Computed values

ZrPd5 in Cmmm | PET-OMat-S (machine-learned potential) (remark: without LO-TO splitting) | top zone-centre optical mode: 191 cm-1